Calculated properties

[HSE06 on r²SCAN geometries] germanium (space group Fd-3m) substitutionally doped with selenium to 6.8×10²⁰ atoms/cm³ (1.56 atomic percent), neutral dopants arranged periodically, fixed undoped r2SCAN cell, without spin-orbit interaction, Ec evaluated at L (remark: not checked against measurements; its carriers are neither clearly free nor bound): shift of the valence band edge on doping (aligned at the host's cores) = -0.113 eV, spectral weight kept by the valence band edge = 96 %, share of the valence band edge on Se = 1.8 %
[harmonic transition-state theory on optB88-vdW//rev-vdW-DF2] MoF₅* scission to MoF₄* + F* on Si-terminated Mo₃Si (110) precovered by 14.8 F nm⁻², supercell area of 1.35 nm² (remark: the same calculation in rev-vdW-DF2 missed its lab check on clean surfaces' barriers; the surface itself rearranges; an adsorbed state may be short-lived; the layer has a lower arrangement that the search missed; the layer rearranges into a higher form than its reference, and a lower one may exist; may include a further rebuilding of the surface; only an estimate, as no saddle converged; may be too fast, as any rise to the separated fragments isn't counted): log10 of the forward rate constant in s⁻¹ (200 °C) = -6.2, log10 of the forward rate constant in s⁻¹ (300 °C) = -3.0, log10 of the forward rate constant in s⁻¹ (400 °C) = -0.8
[DFT (r2SCAN)] In-Ga-O in the amorphous phase (In:Ga at. ratio 1:5), O atom (bonded to 3 Ga; 3.06 Å from the defect) at an O vacancy holding one H (charge +1; as H on metal; the missing O was bonded to 3 Ga; nearest metals Ga at 1.9 Å, Ga at 2.1 Å, Ga at 2.4 Å, Ga at 3.4 Å and Ga at 3.6 Å) (remark: not checked against measurements; a learned potential made the glass; includes a lasting rearrangement of the glass; without the cell's charged background, about 0.2 eV higher per unit of positive charge; with the core hole its sign may differ): initial-state O 1s binding-energy shift (relative to its element's mean in the defect-free film) = 0.80 eV, initial-state O 1s binding-energy shift (relative to the same atom without the defect) = 0.21 eV
[transition-state theory on PBEsol with r²SCAN+rVV10's prefactor] a single Os adatom on Au(111) (remark: the same calculation in r2SCAN+rVV10 missed its lab check on barriers; only a scale, as the barrier is under 3 kT): rate per path of hopping in the easiest direction (250 °C) = 1.7e+11 s⁻¹, rate per path of hopping in the easiest direction (400 °C) = 3e+11 s⁻¹
[r²SCAN ΔSCF on r²SCAN+rVV10 geometries] clean c-TaN(100) with a distorted structure, C atom (bonded to H and 2 C, and to Ta of the surface; C-C 1.37 to 1.49 Å, C-surface Ta 2.78 Å; one of 2 alike) of intact adsorbed pyridine, adsorbate coverage of 0.65 per nm² (remark: not checked against measurements; the thin slab distorts; the surface is metastable, as it has a lower form; the slab is probably too thin, so it may be 0.4 eV off): core-level C 1s binding-energy shift (relative to C bonded to H and 2 C in gaseous pyridine, the lower in binding energy of 2 such, after adding the adsorbate-free surface's work function) = -2.82 eV, initial-state part of the C 1s shift (relative to C bonded to H and 2 C in gaseous pyridine, the lower in binding energy of 2 such, after adding the adsorbate-free surface's work function) = 0.07 eV, final-state (screening) part of the C 1s shift (relative to C bonded to H and 2 C in gaseous pyridine, the lower in binding energy of 2 such, after adding the adsorbate-free surface's work function) = -2.89 eV
[ωB97M-V/SMD//B3LYP-D4] second transition state in the aqueous cleavage of the Si-Si bond of SiF-Si at a corner of a ten-atom cage cut from silicon and capped with H, as on a (111) face (a cluster model of silicon) by F⁻ with NH4⁺, 3 further explicit waters, etchant at 1 mol/L, its parts already together, associative path; at this point: Si-O forms and Si-Si breaks: intrinsic atomic orbital charge on the central Si = 1.16 e, intrinsic atomic orbital charge on the leaving Si = -0.34 e, Si-O Wiberg bond order (forming bond) = 0.04
[DD-PBE0 on HSE06 geometries] HfZrO4 [Pc], Y on Zr's site next to a vacancy of O, polar orthorhombic phase, Hf and Zr in alternate (001) planes, charge 0, spin 1/2, on the O site with 1 Hf and 2 Zr at a mean 2.11 Å, about C1 symmetry, nucleus: Hf with 7 O at 2.04 to 2.27 Å, 3.52 Å from the atom with the most spin (remark: the isotropic part lacks core polarization): isotropic ¹⁷⁷Hf hyperfine coupling a = 19.2 MHz, axial ¹⁷⁷Hf hyperfine coupling b (A∥ = a + 2b) = 0.61 MHz
[DFT (r2SCAN)] C solute at the Σ5(310)[001] STGB in bcc Ta, area per solute atom of 1.04 nm² (remark: not checked against measurements; the host has moments that may be an artifact; the cut leaves faces that lie above the crystal's plain ones): free-surface segregation energy from an interstitial site in bulk Ta (negative if bound) (solute at its most stable site on either fracture surface) = -0.65 eV
[rev-vdW-DF2//r²SCAN+rVV10] amorphous SiO2 with 4.1 OH per nm², etch step (*O)2SiF2 + H(g) → (*O)SiHF2 + *O• (H• breaking the Si-O back bond, from the Si side; once the site has reacted with 1 HF), at a site with one Si that starts bonded to F at 1.57, F at 1.58, O at 1.60 and O at 1.61 Å, whose 1.61 Å bond breaks, 1.45 nm² cell (remark: not checked against measurements; its electronic state is in doubt; one patch of a glass that a learned potential made; one site of one small amorphous model; other bonds change too; the surface is metastable, as it has a lower form): reaction energy (from the separated reactants to the product) = 1.62 eV
[PBE0-D3(BJ) on r²SCAN+rVV10 geometries] vitreous La₂Hf₂O₇, reaction La-O + NH3 → La-NH2 + H-O of one molecule with one La-O bond, at one 2.43 Å bond chosen for a low-lying TS, where the attacked La has 5 O neighbors and the leaving O has 1 Hf and 2 La, at 118° and 129° to the bond (remark: the same calculation in r2SCAN+rVV10 missed its lab check on reaction energies; a learned potential made the glass; other bonds change too; the search is unsure in glasses with a metal; the attacked bond doesn't fully break): reaction energy (from the free gas and the empty glass, negative if favourable) = -0.08 eV
[ωB97M-V/SMD//B3LYP-D4 with no outer waters] aqueous species Ru(C₂H₇NO)(OH)(H₂O)₄⁺, octahedral, singlet, ligand bound by 1 amine N, protonated at alcohol O; ligand, in any protonation state: ethanolamine: HOMO energy = -7.588 eV, LUMO energy (may be a diffuse state) = 0.532 eV, continuum solvation energy = -336.7 kJ/mol, dipole moment (about the center of mass) = 12.11 D
[PBE0-D3(BJ)//ωB97X-D3(BJ)] the gas-phase silylation TaI5 + Si2Cl6 → Ta(SiCl3)I4 + SiCl3I (remark: not checked against measurements): activation enthalpy at 298 K (from separated reactants, singlet path) = 163.7 kJ/mol
[DFT (r2SCAN)] GaP (space group F-43m) doped with Se to 1.5×10²¹ cm⁻³ (6.25% substitution of P), periodically doped with neutral impurities, r2SCAN cell parameters from before doping, excluding SOC (remark: the same calculation in HSE06 missed its lab check): calculated change in the band gap (undoped host with as many electrons in jellium) = -0.019 eV
[DFT-PBEsol] polar orthorhombic HfO₂ (space group Pca2_1) with 6.25% of the cations replaced by Al and 3.12% by W, no applied stress, Hf₂₉Al₂WO₆₄ quasirandom supercell (one configuration), homogeneous reversal via polar-spacer layer interchange (remark: not checked against measurements): switching barrier = 49.2 meV per formula unit, energy of the reversed state relative to the start, with the dopants left in place = 10.1 meV per formula unit, spontaneous polarization (half the charge switched along c) = 48.7 μC/cm²
[HISS] zinc-blende indium monophosphide [F4̄3m], substitutional Pt impurity at the In site, total spin moment of 3 μB in the 0 charge state and 2 μB in the -1 charge state (remark: the spin is unsure; such barriers missed their lab check, and real ones can be far lower): Marcus capture barrier (electron capture at charge 0) = 0.34 eV, Marcus capture barrier (hole capture at charge -1) = 0.60 eV
[r²SCAN ΔSCF] In-Ga-O in the amorphous phase (In:Ga at. ratio 1:1), O atom (of a hydroxyl; neighbours Ga at 1.94 Å (which has 5 O), In at 2.32 Å (6 O), In at 2.59 Å (5 O); H at 0.970 Å; 0.97 Å from the defect) at interstitial H (charge -1; as a hydroxyl; nearest metals Ga at 2.3 Å, Ga at 2.6 Å, In at 2.6 Å, In at 2.9 Å and Ga at 3.1 Å) (remark: a learned potential made the glass; metals trap two of the electrons, and in HSE06 such forms are almost never as stable as charge +1; includes a lasting rearrangement of the glass; without the cell's charged background, about 0.2 eV higher per unit of positive charge): core-level O 1s binding-energy shift (relative to its element's mean in the defect-free film) = 1.79 eV
[DD-PBE0 on HSE06 geometries] monoclinic zirconium(IV) oxide, substitutional Mg impurity at the Zr site neighboring a substitutional Cl impurity at the O site, S = 1/2 center of charge 0 and roughly C1 symmetry, on the O site coordinated by 3 Zr at 2.09 Å on average (remark: this charge is never the stable one): net spin on all the Cl atoms = 0.11 electrons, net spin on all the Mg atoms = 0.00 electrons, net spin on all the O atoms = 0.91 electrons, net spin on all the Zr atoms = -0.02 electrons
[PBEsol at r²SCAN's lattice] wurtzite zinc monoxide, Li interstitial defect neighboring a substitutional N impurity at the O site, charge 0, Cs symmetry, local vibrational mode: the 2nd highest of 6 (remark: its lab check passed, but had no case like this): harmonic wavenumber = 609 cm-1
[optB86b-vdW on r²SCAN geometries] AuAl₂ (gold dialuminide) [Fm3̄m], Sb diffusion via vacancies, replacing aluminum, with an aluminum-site vacancy as its partner (remark: not checked against measurements; activation energies built on it missed their lab check): migration barrier (in all three dimensions) = 0.98 eV, top of the highest hop in which the guest moves (above the lowest guest-vacancy pair) = 0.98 eV
[r²SCAN+rVV10] a 2-atom Fe cluster on Mo(110), lowest form found, unreacted with the surface (remark: this method missed its lab check): binding energy per atom against isolated adatoms (positive if bound) = 0.14 eV, energy to detach one atom as an isolated adatom = 0.28 eV, energy per atom relative to the bulk metal = 0.52 eV, binding energy per atom against free atoms (positive if bound) = 4.37 eV
[r²SCAN ΔSCF] periclase (magnesium monoxide), substitutional Au impurity at the Mg site, charge +3, atom: Mg with 6 O at 2.03 to 2.17 Å, 3.1 Å from the defect (remark: such values missed their lab check, which had only other elements; the frozen core may make Mg's shifts 10 to 20% too large): core-level Mg 2p binding-energy shift (relative to the perfect crystal) = 1.20 eV, initial-state part of the Mg 2p shift (relative to the perfect crystal) = 1.24 eV, final-state (screening) part of the Mg 2p shift (relative to the perfect crystal) = -0.04 eV
[hybrid DFT (HSE06)] HfSiO₄ (hafnium(IV) silicate) [I4₁/amd], substitutional vanadium impurity at the Si site: distance from the V atom to its nearest neighbour, O (charge +1) = 1.67 Å, displacement of the V atom from the lattice site (charge +1) = 0.00 Å, distance from the V atom to its nearest neighbour, O (charge 0) = 1.74 Å, displacement of the V atom from the lattice site (charge 0) = 0.00 Å, distance from the V atom to its nearest neighbour, O (charge -1) = 1.82 Å, displacement of the V atom from the lattice site (charge -1) = 0.00 Å
[HSE06 + one-dimensional multiphonon theory] cubic yttrium sesquioxide, substitutional Si impurity at the Y site, Y site with 6 O ligands, mean bond length 2.28 Å, net spin moment 1 μB when the charge is 0 and 0 μB when it is -1, metastable geometry at charge 0 (remark: it has rearranged away from the named sites; one charge is never the lowest (negative U); such values missed their lab check badly, and real capture can be far faster): direct multiphonon capture cross-section at 300 K (electron capture at charge 0) = 2.5e-14 cm², direct multiphonon capture cross-section at 150 K (electron capture at charge 0) = 2.9e-14 cm², direct multiphonon capture cross-section at 450 K (electron capture at charge 0) = 2.4e-14 cm², direct multiphonon capture coefficient at 300 K (electron capture at charge 0) = 4.1e-07 cm³/s, activation energy of the capture cross-section near 300 K (electron capture at charge 0) = 0.00 eV
[rev-vdW-DF2] MoCl₄ on (110)-oriented tetragonal MoSi₂ with a mixed Mo/Si terminating layer: shortest bond from adsorbate Mo to surface Si = 2.49 Å, shortest bond from adsorbate Mo to surface Mo = 3.07 Å, shortest bond from adsorbate Cl to surface Mo = 2.51 Å, longest Mo-Cl bond length within the adsorbate = 2.47 Å
[r²SCAN+rVV10] isolated TiO₂(110) slab of 4 cation planes built from the α-PbO₂-like Pbcn phase, indexed in a 4.5 × 5.5 × 4.9 Å basis, double-sided H₂O adsorption, 3 per side per 35 Å² cell (remark: not checked against measurements; some molecules are loosely bound and turn easily; sensitive to the arrangement of H): mean bond length of O bound to 3 cations (at the face with the lower vacuum level) = 1.97 Å, mean Bader charge of O bound to 3 cations (at the face with the lower vacuum level) = -1.18 e, mean bond length of OH bound to 1 cation (at the face with the lower vacuum level) = 1.84 Å, mean Bader charge of OH bound to 1 cation (at the face with the lower vacuum level) = -0.55 e, mean bond length of OH bound to 2 cations (at the face with the lower vacuum level) = 2.04 Å, mean Bader charge of OH bound to 2 cations (at the face with the lower vacuum level) = -0.61 e
[ωB97X-D3(BJ)] gas-phase adduct of AlH(CH₃)₂ with CH₃SH preceding protonolysis to Al(CH₃S)(CH₃)₂ and H₂, spin multiplicity 1: entropy at 298 K and 1 bar relative to the separated reactants = -156.7 J/(mol K), total Hirshfeld charge on the first reactant's atoms = -0.30 e
[RPBE on r²SCAN geometries] added P atom in a-Ti₄₇N₃₃O₂₀, relaxed from the largest voids, site-averaged (remark: the same calculation in r2SCAN missed its lab check; a learned potential made the glass; the glass settled further at some sites; some hops don't start from their lowest state; single hops understate the barrier to diffusion): barrier of the easiest single hop = 1.54 eV, solution energy at the easiest hop's saddle (against bulk P) = 1.63 eV
[harmonic transition-state theory on r²SCAN+rVV10//rev-vdW-DF2] loss of SiH₃ from adsorbed Si₃H₈, giving SiH₃SiH₂* and SiH₃*, on Si-terminated TaSi₂(101̄2) already carrying 7.9 CH₃ per nm², supercell area of 1.53 nm² (remark: the same calculation in rev-vdW-DF2 missed its lab check on clean surfaces' barriers; the layer has a lower arrangement that the search missed; the surface itself rearranges; counts from the reactant's rearranged layer; the top may be too high, as its layer is in a higher form than the reactant's; any barrier to entering the layer is left out; further bonds break past the saddle): log10 of the reaction probability per collision from the gas (300 °C, if the layer doesn't block it) = -12.6
[HSE06-D3//r²SCAN+rVV10] O₂ on clean GaP(110), 0.80 intact molecules per nm² (remark: the same calculation in r2SCAN+rVV10 missed its lab check; at best metastable, as a reacted form is lower in r2SCAN+rVV10): adsorption energy (negative if bound) = -0.60 eV
[PBEsol on r²SCAN+rVV10 geometries] defective BaTiO₃ in the perovskite structure with 1 O vacancy and 1 Ti-site Zn per 8 f.u., stress-free monoclinic Cm phase, most stable ordering found, pseudocubic frame with a ≤ b ≤ c (remark: this method missed its lab check): optical permittivity along a = 5.85, optical permittivity along b = 5.85, optical permittivity along c = 5.49
[r²SCAN-D4//ωB97X-D3(BJ)] gas-phase reaction AlH(CH₃)₂ + CH₃CH₂OH → Al(CH₃CH₂O)(CH₃)₂ + H₂ (remark: the same calculation in ωB97M-V missed its lab check on activation energies): activation enthalpy at 298 K (from separated reactants, singlet path) = -56.9 kJ/mol
[RPBE on rescaled rev-vdW-DF2 geometries] outward diffusion of N at the Si/Ti-terminated C54-TiSi2(131) surface, axes a < b < c, the most weakly bound atom of an adsorbed layer of 9.5 N atoms/nm² (7 per cell), with the others left on the surface, from its most stable site up to 2.15 Å deep to that on the surface (remark: not checked against measurements; the layer reconstructs the surface, and other reconstructions may be lower; a lower route may have been missed): overall barrier (without zero-point energy) = 2.04 eV